| Compound | Symmetry | System | Functional | Remark | Result |
|---|---|---|---|---|---|
| MoTa₃ | - | (001) thin film, about 11 Å thick ({332} on the underlying cubic axes), with Nb for the outermost Ta | PBEsol | - | work function 3.94 eV |
| Al₃NP₂ | P3m1, no. 156 | neutral P_Al (site 2 of 6), 36-atom cell, from the pure elements | LDA | doubtful: it includes the strain energy of another functional's geometry | formation energy 2.07 eV |
| ZnRu₄Ti₃ | R-3m, no. 166 | (11-20) facet, 10.7 Å film | r2SCAN | - | work function 4.54 eV |
| Zr₂HfSe₃Te₃ | Cm, no. 8 | - | N12-SX | - | calculated band gap 0.00 eV |